Simulation summary

Q: What does PBEsol give for Ca2Cu2AsSb in Pmma?
A: The relative energy E_rel (reference: P-6m2 ordering) is -7.528 meV/atom.

Q: What does MACE-MPA-0 (machine-learned potential) give for orthorhombic AgAuIn4 intermetallic in Amm2 (remark: doubtful: the cells may differ in a second way, such as a distortion that only some of them made, so their differences needn't come from the stated change)?
A: The relative energy E_rel (reference: P-6m2 ordering) is -15.73 meV/atom.